{"compound": "(100)-oriented Si substrate (2×1, every dimer atom bonded to one H) relative to an amorphous SiO₂ substrate (4.1 OH/nm²)", "system": "initial uptake of bis(cyclopentadienyl)dihydridomolybdenum with no inhibitor, precursor supplied at 10 Pa", "method": "transition-state theory on rev-vdW-DF2//r2SCAN+rVV10 (no better than guessing on published processes)", "remark": "this method missed its lab check on sticking probabilities; first steps on ideal surfaces, not a film's selectivity; one patch of a glass that a learned potential made; the limits are for a further step that takes 1 s or no time; the slab has a lower form; this approach missed its lab check on selectivity; uptake on H-terminated Si is rough; uptake on SiO2 may be too high", "lower bound on log10 of the ratio of the uptake rate on H-terminated Si to that on SiO₂ at 150 °C": -11.8, "lower bound on log10 of the ratio of the uptake rate on H-terminated Si to that on SiO₂ at 250 °C": -9.5, "upper limit at 150 °C of log10(uptake rate on H-terminated Si / uptake rate on SiO₂)": -8.8, "upper limit at 250 °C of log10(uptake rate on H-terminated Si / uptake rate on SiO₂)": -7.1}